[HSE06 on r²SCAN geometries] amorphous GaZnO_x (Ga/Zn = 2/1), Ga atom (with a share of the trapped electrons; neighbours O at 1.87, 1.92 and 1.98 Å; nearest metal Ga at 2.45 Å; 1.82 Å from the defect) at an O vacancy holding one H (charge -1; as H on metal; the missing O was bonded to 3 Ga; nearest metals Ga at 1.7 Å, Ga at 1.8 Å, Ga at 2.2 Å, Zn at 2.9 Å and Ga at 3.1 Å) (remark: such values missed their lab check; a learned potential made the glass; metals trap two of the electrons): ⁷¹Ga C_Q = 25.5 MHz, ηQ = 0.76
[HSE06 on r²SCAN geometries] amorphous oxide with a metal composition of In:Ga:Zn = 2:3:1, Ga atom (with a share of the trapped electrons; neighbours O at 1.84, 1.88 and 1.88 Å; nearest metal In at 2.51 Å; 3.6 Å from the defect) at interstitial H (charge -1; as a hydroxyl; nearest metals Zn at 2.3 Å, Zn at 2.4 Å, In at 2.6 Å, Ga at 2.6 Å and Ga at 2.7 Å) (remark: such values missed their lab check; a learned potential made the glass; metals trap two of the electrons, and in HSE06 such forms are almost never as stable as charge +1; includes a lasting rearrangement of the glass): ⁷¹Ga C_Q = -10.5 MHz, ηQ = 0.25
[HSE06 on r²SCAN geometries] amorphous oxide with a metal composition of In:Ga:Zn = 1:4:1, Ga atom (bonded to 4 O; 2.89 Å from the defect) at an O vacancy holding one H (charge +1; as H on metal; the missing O was bonded to 2 Ga and 1 Zn; nearest metals Ga at 1.7 Å, Ga at 2.2 Å, Zn at 2.7 Å, Ga at 2.9 Å and Ga at 3.5 Å) (remark: such values missed their lab check; a learned potential made the glass): ⁷¹Ga C_Q = -18.2 MHz
[LAK on r²SCAN geometries] amorphous InGaO_x (In/Ga = 1/5), Ga atom (bonded to 4 O; to 5 O without the defect; 3.96 Å from the defect) at an O vacancy holding one H (charge -1; as H on metal; the missing O was bonded to 1 In and 2 Ga; nearest metals Ga at 1.3 Å, Ga at 2.0 Å, In at 2.2 Å, Ga at 3.5 Å and Ga at 3.6 Å) (remark: such values missed their lab check; a learned potential made the glass; metals trap two of the electrons, and in HSE06 such forms are almost never as stable as charge +1; the sign means little, as η is near 1): ⁷¹Ga C_Q = -17.7 MHz
[LAK on r²SCAN geometries] amorphous GaZnO_x (Ga/Zn = 5/1), Ga atom (bonded to 4 O; 3.66 Å from the defect) at an O vacancy holding one H (charge +1; as H on metal; the missing O was bonded to 3 Ga; nearest metals Ga at 1.8 Å, Ga at 2.1 Å, Ga at 2.9 Å, Ga at 3.1 Å and Ga at 3.7 Å) (remark: such values missed their lab check; a learned potential made the glass; includes a lasting rearrangement of the glass): ⁷¹Ga C_Q = 7.8 MHz
[r²SCAN] amorphous InGaO_x (In/Ga = 1/2), Ga atom (bonded to 4 O; 3.82 Å from the defect) at an O vacancy (charge 0; the missing O was bonded to 1 In and 2 Ga; nearest metals Ga at 1.5 Å, In at 1.5 Å, Ga at 2.5 Å, Ga at 3.3 Å and In at 3.4 Å) (remark: such values missed their lab check; a learned potential made the glass): ⁷¹Ga C_Q = 10.7 MHz, ηQ = 0.33
[HSE06 on r²SCAN geometries] amorphous Ga2O3, Ga atom (bonded to 6 O; 4.00 Å from the defect) at an O vacancy holding one H (charge -1; as H on metal; the missing O was bonded to 3 Ga; nearest metals Ga at 1.7 Å, Ga at 1.7 Å, Ga at 2.0 Å, Ga at 3.3 Å and Ga at 3.3 Å) (remark: such values missed their lab check; a learned potential made the glass; metals trap two of the electrons): ⁷¹Ga C_Q = 20.4 MHz
[HSE06 on r²SCAN geometries] amorphous InGaO_x (In/Ga = 2/1), Ga atom (bonded to 5 O at 1.89 to 2.07 Å), non-defective cell, melt-quench realization 8 (remark: such values missed their lab check; a learned potential made the glass): ⁷¹Ga C_Q = -10.8 MHz
[r²SCAN] amorphous Ga-Zn oxide (Ga:Zn = 1:1), Ga atom (bonded to 4 O; 3.97 Å from the defect) at interstitial H (charge -1; as a hydroxyl; nearest metals Zn at 2.2 Å, Ga at 2.5 Å, Zn at 2.5 Å, Zn at 2.7 Å and Ga at 3.0 Å) (remark: such values missed their lab check; a learned potential made the glass; metals trap two of the electrons; the sign means little, as η is near 1): ⁷¹Ga C_Q = -16.5 MHz, ηQ = 0.93
[HSE06 on r²SCAN geometries] amorphous In-Ga oxide (In:Ga = 1:1), Ga atom (bonded to 4 O; 3.51 Å from the defect) at an O vacancy holding two H (charge +2; as one H on metal and a hydroxyl; the missing O was bonded to 3 Ga; nearest metals Ga at 1.9 Å, Ga at 2.0 Å, Ga at 2.4 Å, In at 3.3 Å and Ga at 3.3 Å) (remark: such values missed their lab check; a learned potential made the glass): ⁷¹Ga C_Q = 13.5 MHz